Simulation summary

1. bare Cu(111) slab, reaction [C8H17S]* + HfCl4 → Cl* + [C8H17S]HfCl3 at a full inhibitor layer of 1-octanethiol (bound by OctSH → C8H17S* + ½ H2; 6.1 per nm²), 1.48 nm² periodic slab model: optB88-vdW//r2SCAN+rVV10 (remark: not checked against measurements; from a constrained structure, not a true saddle) transition-state energy (relative to the separated reactants) 3.51 eV, activation barrier (from the adsorbed state) 3.96 eV
2. hexagonal La2O3 in P-3m1, interstitial Ni, in the lowest form on its migration path: DFT-PBEsol (remark: not checked against measurements) lowest principal value of the elastic dipole (positive if it expands the crystal) (charge 0) 11.6 eV, middle principal value of the elastic dipole (positive if it expands the crystal) (charge 0) 14.9 eV, highest principal value of the elastic dipole (positive if it expands the crystal) (charge 0) 20.1 eV
3. amorphous In-Zn mixed oxide with a molar In-to-Zn ratio of 1:3, O atom (bonded to 1 In and 2 Zn; to 1 In and 3 Zn without the defect; 3.06 Å from the defect) at an O vacancy holding two H (charge +2; as one H on metal and a hydroxyl; the missing O was bonded to 3 In and 1 Zn; nearest metals Zn at 2.1 Å, In at 2.1 Å, In at 2.2 Å, In at 2.7 Å and Zn at 2.8 Å): LAK on r2SCAN geometries (remark: such values missed their lab check; a learned potential made the glass) quadrupole coupling C_Q of ¹⁷O 4.34 MHz
4. isolated neutral Ca–Zn atom pair, sign convention: + for a positive Zn end, state: lowest found: scalar-relativistic r2SCAN dipole moment (0.5 Å apart) 0.47 D, dipole moment (0.6 Å apart) -3.71 D, dipole moment (0.7 Å apart) -4.62 D, dipole moment (0.8 Å apart) -5.28 D, dipole moment (0.9 Å apart) -5.90 D, dipole moment (1 Å apart) -6.40 D
5. the reaction CCCHCHCCHO* + O* → CCCHCHCCO* + OH* on Mo(111): harmonic transition-state theory on RPBE//rev-vdW-DF2 log10 of the forward rate constant in s⁻¹ (200 °C, per site at unit coverages) 4.5, log10 of the forward rate constant in s⁻¹ (300 °C, per site at unit coverages) 6.0, log10 of the forward rate constant in s⁻¹ (400 °C, per site at unit coverages) 7.1, log10 of the backward rate constant in s⁻¹ (300 °C, per site at unit coverages) 4.1
6. N on O's site in amorphous Ga2O3: DFT (r2SCAN) (remark: a learned potential made the glass; not checked against measurements, and a related check on crystals missed; a single hole may be bound too weakly) standard deviation over sites of the effective correlation energy U 0.58 eV
7. CH3C(C)CHCC adsorbed on Ru(0001): rev-vdW-DF2 shortest bond from adsorbate C to surface Ru 1.97 Å, longest C-C bond length within the adsorbate 1.51 Å
8. wurtzite ZnO in P63mc, Cu on Zn's site next to interstitial Li, in its lowest form at each charge: DFT (r2SCAN) (remark: not checked against measurements) relaxation volume (charge 0) 8.1 Å³, slope of the formation energy with tensile biaxial strain in the (001) plane (charge 0) -44 meV/%, slope of the formation energy with tensile strain under uniaxial stress along [100] (charge 0, minimum over orientations) -16 meV/%, slope of the formation energy with tensile strain under uniaxial stress along [100] (charge 0, maximum over orientations) -3 meV/%
9. HCl(a) → Cl(a) + H(a) step on a hexagonal MoSi2(10-11) slab terminated by Si: rev-vdW-DF2 (remark: not checked against measurements) reaction energy (each species adsorbed separately) -1.51 eV
10. Ti(HN(CH3)2)(NH2)Cp adsorbed on N/Ti-terminated TiN(100): RPBE//rev-vdW-DF2 (remark: the same calculation in rev-vdW-DF2 missed its lab check) formation energy (against Ti(s), CH4(g), NH3(g) and H2(g)) 7.62 eV
11. amorphous InGaZnO4 of low density (5.53 g/cm³), Ga atom (bonded to 4 O; 3.59 Å from the defect) at an O vacancy (charge 0; the missing O was bonded to 1 In, 1 Ga and 2 Zn; nearest metals Ga at 1.6 Å, Zn at 1.8 Å, In at 2.2 Å, Zn at 2.6 Å and Ga at 3.5 Å): DFT (r2SCAN) (remark: not checked against measurements; a learned potential made the glass; with the core hole its sign may differ) initial-state Ga 1s binding-energy shift (relative to its element's mean in the defect-free film) -0.07 eV, initial-state Ga 1s binding-energy shift (relative to the same atom without the defect) -0.04 eV
12. the gas-phase reaction Ru(dmbd)(CO)2 + Si(NH2)4 → RuH(NHSi(NH2)3)(dmbd)(CO)2, second reactant: a molecular model of an amino group; surface modeled: silicon nitride; dmbd: 2,3-dimethylbutadiene: transition-state theory with Eckart tunneling on PBE0-D3(BJ)//ωB97X-D3(BJ) (remark: not checked against measurements; the pair has a much lower bound form, so the molecule may stay on the site instead; part of the path wasn't followed, so the barrier may be higher) log10 of the rate constant in cm³ molecule⁻¹ s⁻¹ (100 °C, high-pressure limit) -26.5, log10 of the rate constant in cm³ molecule⁻¹ s⁻¹ (200 °C, high-pressure limit) -24.3, log10 of the rate constant in cm³ molecule⁻¹ s⁻¹ (300 °C, high-pressure limit) -22.8, log10 of the rate constant in cm³ molecule⁻¹ s⁻¹ (400 °C, high-pressure limit) -21.7
13. AlHCl adsorbed on Al/Co-terminated CoAl(110): r2SCAN+rVV10//rev-vdW-DF2 (remark: the same calculation in rev-vdW-DF2 missed its lab check; the slab's lower magnetic state isn't used) formation energy (against Al(s) and HCl(g)) -3.49 eV
14. iridium in No. 225, Zn_Ir at the (111) CTB: DFT (r2SCAN) (remark: this method missed its lab check) change in the fault energy per 1% of sites (estimated for a dilute random solution) -7.4 mJ/m²
15. otherwise clean 2×1 surface of fully strained Si0.5Ge0.5(001) on Si, in-plane strain −2.0%, reaction H* + H* → H2(g) (recombinative desorption) at neighbouring atoms of two dimers in one row (Ge-H and Ge-H), 2.36 nm² simulation cell: transition-state theory on RPBE//r2SCAN+rVV10 (remark: r2SCAN+rVV10 missed its lab check on barriers; a state with two lone dangling bonds may have a lower, spin-polarized form; one random arrangement of the alloy) log10 of the rate constant of crossing the barrier in s⁻¹ (400 °C) 4.8, log10 of the rate constant of crossing the barrier in s⁻¹ (600 °C) 6.7, log10 of the rate constant of crossing the barrier in s⁻¹ (800 °C) 8.0, log10 of the rate constant of crossing the barrier in s⁻¹ (1000 °C) 8.8
16. an isolated pair of neutral S and Ni atoms, lowest electronic state found, head-on collision, by centre-of-mass energy: scalar-relativistic LDA (remark: not checked against measurements) distance of closest approach (at 1 eV) 1.431 Å, distance of closest approach (at 3 eV) 1.384 Å, distance of closest approach (at 10 eV) 1.270 Å, distance of closest approach (at 30 eV) 1.098 Å, distance of closest approach (at 100 eV) 0.871 Å, distance of closest approach (at 300 eV) 0.682 Å